First-principles data

amorphous SiO2 surface carrying 4.1 × 10¹⁴ OH/cm², band of the symmetric C-H stretch of CH3 bonded to N (4 modes per cell) at the reacting site before the step O-H* + O-Hf(C5H5)(NMe2)2* → (O)2Hf(C5H5)(NMe2)* + HNMe2 (earlier: HfCp(NMe2)3 binds at O-H and loses NMe2 as HNMe2), supercell cross-section 1.5 nm² | PBEsol (remark: one small patch, and a learned potential made the glass) | mean bond length ⟨r⟩ of the stretching bonds 1.110 angstrom
otherwise H-saturated Si(110) surface, band of the Si-H stretch of SiH bonded to Ge and two Si (one mode per cell) at the reacting site after the step GeH3* → GeH* + H2(g) (at two bonded surface atoms (Ge-GeH3 and Ge-H)), supercell cross-section 1.3 nm² | rev-vdW-DF2 (remark: the product may have lower forms) | mean bond length ⟨r⟩ of the stretching bonds 1.503 angstrom